Calculated properties

KN2V in Fd-3m, cubic was studied in DFT-LDA, where its Poisson's ratio (Hill average) equals 0.387, its longitudinal speed of sound in a polycrystal equals 7.341 km/s, its transverse speed of sound in a polycrystal equals 3.153 km/s and its elastic Debye temperature equals 413.5 K.